At the r²SCAN and r²SCAN+rVV10 level, ThSnI6 in P-31c shows a static k value of 18.4.
At the r²SCAN+U and HSE06 level, CaFe3O5 in Cmcm shows a static k value of 22.2.